Calculated properties

gaseous C2HF, name: fluoroacetylene by ωB97M-V without VV10//ωB97X-D3(BJ) -> electric dipole moment 0.65 D, average static electronic dipole polarizability 3.57 Å³
α-cristobalite SiO₂(101) with a single-silanol density of 4.9 nm⁻², band of the O-H stretch of OH bonded to Hf and Si (one mode per cell) at the reacting site after the step O-HfCl3* + H2O → O-HfCl2(OH)* + HCl (earlier: HfCl4 binds at O-H and loses Cl as HCl), 1.6 nm² surface cell by GGA-PBEsol (remark: not checked against measurements; the product may have lower forms) -> I_IR per cell (E ⊥ surface) 8.9 km/mol
rutile TiO₂ codoped with 1 Al_Ti and 1 F_O per 8 f.u., most energetically favorable configuration examined, (110) film epitaxially constrained to the SnO₂ lattice, symmetry P1 by DD-PBE0 on r2SCAN+rVV10 geometries (remark: not checked against measurements) -> calculated electronic band gap 3.85 eV
rock-salt yttrium monosulfide (space group Fm3̄m), DFT-r2SCAN optimised crystal structure by HSE -> ρλ at constant λ 10.1 ×10⁻¹⁶ Ω m²
gaseous AlBr2I, name: dibromoiodoaluminium by ωB97M-V//ωB97X-D3(BJ) -> ionization energy without geometry relaxation 10.09 eV, adiabatic ionization potential 9.80 eV
the Σ5 (210)[001] symmetric tilt grain boundary in β-Sn by r²SCAN (remark: not checked against measurements) -> ideal brittle fracture energy of the perfect lattice on the GB planes 1.01 J/m²
isolated neutral I–Xe atom pair, lowest-energy electronic solution found by scalar-relativistic r2SCAN -> energy gap between the two lowest electronic configurations found at 0.35 Å 0.41 eV, energy gap between the two lowest electronic configurations found at 0.6 Å 0.67 eV, energy gap between the two lowest electronic configurations found at 0.8 Å 0.21 eV, energy gap between the two lowest electronic configurations found at 0.9 Å 0.57 eV, energy gap between the two lowest electronic configurations found at 1 Å 0.55 eV, energy gap between the two lowest electronic configurations found at 1.1 Å 0.44 eV
Al(dmap)I adsorbed on Al/Ni-terminated NiAl(110), dmap: 1-dimethylamino-2-propoxide by r2SCAN+rVV10//rev-vdW-DF2 (remark: the same calculation in rev-vdW-DF2 missed its lab check) -> formation energy (against Al(s), CH4(g), H2O(g), NH3(g), HI(g) and H2(g)) 0.27 eV
Ir(111) at zero adsorbate coverage, etch step SF6(g) → 3 F (each on 1 Ir) + SF3 (near the surface, with no covalent bond to it), where the SF3 is held as a cation (SF6 breaking its S-F bond), 1.02 nm² supercell by r2SCAN+rVV10 (remark: a structure isn't fully relaxed) -> F-S separation at the saddle point (bond broken in the reaction) 1.84 angstrom, minimum possible magnitude of the TS imaginary frequency 410 cm⁻¹
substrate-free ZrO₂ film 2 cation layers thick, cut parallel to the (001) plane of the tetragonal P42/nmc crystal, indexed in a 3.6 × 3.6 × 5.2 Å basis, double-sided H₂O adsorption, 2 per side per 26 Å² cell by r2SCAN+rVV10 (remark: not checked against measurements; the film left that phase as it relaxed, and what it became depends on the search) -> excess stress per surface in the direction of the 5.08 Å cell edge (positive values tensile) -1.38 N/m, excess stress per surface transverse to the 5.08 Å cell edge (positive values tensile) -2.84 N/m, magnitude of the excess stress σ_xy per face (x along the 5.08 Å cell edge) 0.00 N/m
1T-TiS₂ monolayer, free-standing, with adjacent upper-face and lower-face S vacancies at minimum separation and one Na atom by rev-vdW-DF2 on r2SCAN+rVV10 geometries (remark: not checked against measurements; the empty opening is metastable; assumes that the spin changes freely) -> through-sheet diffusion barrier from where the atom lands 1.95 eV
wurtzite AlN in which Zn replaces 8.33% of the cations and O replaces 8.33% of the anions, fully relaxed Al₄₄Zn₄N₄₄O₄ supercell, one special quasi-random structure by r2SCAN+rVV10 -> longitudinal wave velocity along the c axis at constant electric displacement 10.62 km/s